Simulation summary

Within HSE06 + spin-orbit coupling, hole carriers in orthorhombic MgNb₂O₄ (space group Pbcm) is found to have a (PF/τ)_max (300 K) of 3.4 ×10¹⁰ W/(m K² s), a (PF/τ)_max (600 K) of 9.6 ×10¹⁰ W/(m K² s) and a (PF/τ)_max (900 K) of 18 ×10¹⁰ W/(m K² s).